DFT results

Q: What does r2SCAN give for an O atom (neighbours Ga at 1.82 Å (which has 4 O), Ga at 1.88 Å (4 O), In at 2.22 Å (6 O); 1.54 Å from the defect) at an O vacancy holding one H (charge +1; as H on metal; the missing O was bonded to 2 Ga and 1 Zn; nearest metals Ga at 1.8 Å, Ga at 2.0 Å, Zn at 2.7 Å, Zn at 2.9 Å and Zn at 3.2 Å) in amorphous InGaZnO4 quenched at 3 K/ps (remark: not checked against measurements; a learned potential made the glass; without the cell's charged background, about 0.2 eV higher per unit of positive charge; with the core hole its sign may differ)?
A: The ΔEB(O 1s, initial state) with respect to the pristine-film O average is 0.51 eV and the initial-state O 1s core-level binding energy shift relative to the same atom in the defect-free structure is 1.23 eV.